Calculated properties

- Al(CH3)ClF(ads) → Al(CH3)F(ads) + Cl(ads) on Al-terminated Al3Ti(110): harmonic transition-state theory on RPBE//rev-vdW-DF2 log10(k1/s⁻¹), forward step, T = 200 °C 10.4, log10(k1/s⁻¹), forward step, T = 300 °C 10.8, log10(k1/s⁻¹), forward step, T = 400 °C 11.1, log10 of the backward rate constant in site⁻¹ s⁻¹ at 300 °C and unit coverages 12.0, common logarithm of the reaction probability per molecule striking the surface from the gas at 300 °C 0.0
- CH2C(CH)CH2* → CH2C(CH)CH* + H* on Ru/Si-terminated RuSi(110) with the CsCl structure: harmonic transition-state theory on optB88-vdW//rev-vdW-DF2 (remark: the same calculation in rev-vdW-DF2 missed its lab check on barriers) log10(k1/s⁻¹), forward step, T = 200 °C 4.4, log10(k1/s⁻¹), forward step, T = 300 °C 5.9, log10(k1/s⁻¹), forward step, T = 400 °C 6.9, log10 of the backward rate constant in site⁻¹ s⁻¹ at 300 °C and unit coverages 9.8
- the reaction Ru(cyclo[C(CHCH3)CHCHCHCH])* → Ru* + cyclo[C(CHCH3)CHCHCHCH]* on Al-terminated RuAl(100) precovered with 7.4 Al per nm², 1.07 nm² cell: harmonic transition-state theory on r2SCAN+rVV10//rev-vdW-DF2 (remark: the same calculation in rev-vdW-DF2 missed its lab check on clean surfaces' barriers; a lower path, on which other bonds change too, may exist; only an estimate, as no saddle converged) log10(k1/s⁻¹), forward step, T = 200 °C -11.1, log10(k1/s⁻¹), forward step, T = 300 °C -6.8, log10(k1/s⁻¹), forward step, T = 400 °C -3.8
- surface reaction SiI2(CH3)2_ads → SiI2CH3_ads + CH3_ads over Mo(110): harmonic transition-state theory on rev-vdW-DF2 (remark: this method missed its lab check on barriers; the path may rise further; it probably has a faster way to split; only an estimate, as no saddle converged; further bonds break past the saddle) log10(k1/s⁻¹), forward step, T = 200 °C 8.2, log10(k1/s⁻¹), forward step, T = 300 °C 8.9, log10(k1/s⁻¹), forward step, T = 400 °C 9.4, log10 of the backward rate constant in site⁻¹ s⁻¹ at 300 °C and unit coverages 4.9, common logarithm of the reaction probability per molecule striking the surface from the gas at 300 °C 0.0
- decomposition of chemisorbed or physisorbed AlCl3F to surface-bound AlCl3 and F on Al/Ir-terminated IrAl(110): harmonic transition-state theory on rev-vdW-DF2 (remark: this method missed its lab check on barriers; a lower path, on which other bonds change too, may exist; only an estimate, as no saddle converged) log10(k1/s⁻¹), forward step, T = 200 °C 2.9, log10(k1/s⁻¹), forward step, T = 300 °C 4.6, log10(k1/s⁻¹), forward step, T = 400 °C 5.8, log10 of the backward rate constant in site⁻¹ s⁻¹ at 300 °C and unit coverages 6.5
- the reaction Ir(C2H4)* → Ir* + C2H4* on Ir(111) precovered with 9.7 Zn per nm², 1.03 nm² cell: harmonic transition-state theory on optB88-vdW//rev-vdW-DF2 (remark: the same calculation in rev-vdW-DF2 missed its lab check on clean surfaces' barriers; the surface itself rearranges; only an estimate, as no saddle converged) log10(k1/s⁻¹), forward step, T = 200 °C -3.5, log10(k1/s⁻¹), forward step, T = 300 °C -0.6, log10(k1/s⁻¹), forward step, T = 400 °C 1.3, log10 of the backward rate constant in site⁻¹ s⁻¹ at 300 °C and unit coverages 8.4
- the reaction C2* → 2 C* on Co/Si-terminated CoSi(100): harmonic transition-state theory on optB88-vdW//rev-vdW-DF2 (remark: the same calculation in rev-vdW-DF2 missed its lab check on barriers; the surface itself rearranges) log10(k1/s⁻¹), forward step, T = 200 °C -9.0, log10(k1/s⁻¹), forward step, T = 300 °C -5.2, log10(k1/s⁻¹), forward step, T = 400 °C -2.5, log10 of the backward rate constant in site⁻¹ s⁻¹ at 300 °C and unit coverages 4.0
- surface step CH2CHCHCH* + O* → CH2CHCHC* + OH* on the (10-11) face of ruthenium: harmonic transition-state theory on optB88-vdW//rev-vdW-DF2 (remark: the same calculation in rev-vdW-DF2 missed its lab check on barriers) 200 °C forward rate constant per site at unit coverages, log10(k/s⁻¹) 2.6, 300 °C forward rate constant per site at unit coverages, log10(k/s⁻¹) 4.5, 400 °C forward rate constant per site at unit coverages, log10(k/s⁻¹) 5.8, log10 of the backward rate constant in site⁻¹ s⁻¹ at 300 °C and unit coverages 4.2